DFT results

With PBEsol, we obtain for MoCoRhCu (#119) a bulk resistivity at room temperature of 27 micro-ohm cm.
Calculations on cubic SrF₂ ((001)-plane biaxial strain: -0.8%) with LDA yield a lowest zone-center optical phonon frequency (negative if imaginary) of 250.6 cm-1.